{"formula": "WO3", "sg": "P21/c", "case": "substitutional bismuth impurity at the tungsten site", "xc": "r²SCAN", "minimum Bi–O interatomic distance in charge state +3 [Å]": 2.04, "Bi dopant offset from the lattice site at q = +3 [Å]": 0.43, "minimum Bi–O interatomic distance in charge state -1 [Å]": 2.02, "Bi dopant offset from the lattice site at q = -1 [Å]": 0.05, "minimum Bi–O interatomic distance in charge state -3 [Å]": 2.17, "Bi dopant offset from the lattice site at q = -3 [Å]": 0.07}
{"formula": "HfZrO4", "sg": "P21", "case": "substitutional bismuth impurity at the hafnium site, an ordered alloy", "xc": "HSE06", "minimum Bi–O interatomic distance in charge state +1 [Å]": 2.04, "Bi dopant offset from the lattice site at q = +1 [Å]": 0.05, "minimum Bi–O interatomic distance in charge state -1 [Å]": 2.17, "Bi dopant offset from the lattice site at q = -1 [Å]": 0.11}